Simulation summary

Calculations on KAs2 (space group C2/m) with DFT (r2SCAN) yield a mh* (harmonic average over directions) of 0.522 m_e.
With hybrid DFT (HSE06), we obtain for neutral interstitial indium (In_{i}) in La2Rh4InSn3 (space group P-4m2) (supercell size: 30 atoms) a DOS within ~0.4 eV of EF of 0.432 states/eV per atom.
Calculations on neutral interstitial lead (Pb_{i}) in NaAuPbTe2 (space group P-1) (supercell size: 30 atoms, reference: pure elements) with r2SCAN+SOC (remark: doubtful: it includes the strain energy of another functional's geometry) yield a formation enthalpy of 1.45 eV.
With DFT-PBEsol, we obtain for the (100) facet of Cs2MoOCl5 (space group I4mm) (film 14.3 angstroms in thickness) a γ_surf of 0.09 J/m².
With DFT-PBEsol, we obtain for a neutral Al-on-Ag antisite (next to 2 Ag, 5 Al and 5 Co) in Co3Ag2Al3 (space group C2) (32-atom cell) a DOS within ~0.4 eV of EF of 0.875 states/eV per atom, a spin polarization ratio near the Fermi energy of -46.12 %, a total spin moment ms of the cell of 9.597 μB and a largest local magnetic moment (spin contribution) of 1.220 μB.
With hybrid DFT (HSE06), we obtain for the (110) facet of V3Ru (space group Fm-3m) (film 6.3 angstroms in thickness) (remark: doubtful: it includes the strain energy of another functional's geometry) a γ_surf of 3.21 J/m².
Calculations on a neutral P vacancy (site 2 of 4) in Cu4BiP10 (space group R3m) (30-atom cell, from the pure elements) with DFT-PBEsol yield a formation enthalpy of 2.29 eV.
Calculations on the (11-20) facet of BaOsF6 (space group R-3) (film 7.5 angstroms in thickness) with DFT (r2SCAN) yield a conduction band minimum below the vacuum level of 4.81 eV.
Calculations on Hf2ZrIrAu2Al3 (space group Amm2) with DFT-PBEsol yield a θD from the mean sound velocity of 320.8 K.
Calculations on SiGeS4 (space group P21) with DFT (r2SCAN) (remark: doubtful: it includes the strain energy of another functional's geometry) yield a mixing energy relative to SiS2 and GeS2 in the P21/c structure of -0.003 meV/atom.
Calculations on Ga2Te4Se (space group C2/m) with HSE06+D3(BJ) yield a CBM effective mass of 0.29 m_e.
Calculations on the (100) facet of Tl2ZnF4 (space group I4/mmm) (film 6.2 angstroms in thickness) with DFT (LDA) yield a conduction band minimum below the vacuum level of 3.38 eV.